Simulation summary

Compound, Symmetry, Method, Resistivity ρ at 300 K [micro-ohm cm], expt.
NiAs-type AlP, P63/mmc, DFT-r2SCAN, 35.0, -
TaNbPt2, Cmmm, PBEsol + SOC, 11.0, -
ScIr₃B, Pm3̄m, PBEsol + SOC, 28.0, -
ErP, Fm3̄m, DFT-r2SCAN, 29.0, "ErP (Fm-3m): resistivity 150 μΩ cm (298 K, epitaxial film)"
CoNi₃Si₈, Pm3̄m, DFT-r2SCAN, 7.9, -
NiGe₂, Fm3̄m, DFT-r2SCAN, 12.0, -
Ba₂Mg₅Zn₅, Pmmm, DFT-r2SCAN, 27.0, -
Y₂Ga₆Al, P3̄m1, DFT-r2SCAN, 22.0, -
Ti₄WIr₃, I4/mmm, DFT-r2SCAN, 33.0, -
Sc₃Ni₄Si₄, Immm, DFT-r2SCAN, 35.0, -
Co5Pt4, I4/mmm, DFT-PBEsol, 6.1, -
B19 MoIr, -, PBEsol + SOC, 12.0, -
CrB-type TaB, -, PBEsol + SOC, 10.0, resistivity 100 μΩ cm (293 K)
FeNiPt2, P4/mmm, DFT-PBEsol, 4.2, -
TiAsTe, Immm, DFT-r2SCAN, 51.0, -
Nb₂MoSn, P4₂/mmc, DFT-r2SCAN, 100.0, -
TmRuGa₃, Pm3̄m, DFT-r2SCAN, 32.0, -
Ba₄PtGa₃, Pmm2, PBEsol + SOC, 200.0, -
Mg₂Tl, P6̄2m, DFT-r2SCAN, 22.0, -
TiNiIrZn, I4̄m2, PBEsol + SOC, 13.0, -
D023 TiAl3, I4/mmm, DFT-r2SCAN, 11.0, TiAl3 (phase not stated): resistivity 16.5 μΩ cm (fused sample)
Ba₂PtIrN₂, Pmmm, PBEsol + SOC, 5.9, -
Sc₆Rh₇Al₁₆, Fm3̄m, DFT-r2SCAN, 94.0, -
TiGe, Pnma, DFT-r2SCAN, 30.0, resistivity 152.2 μΩ cm (298 K)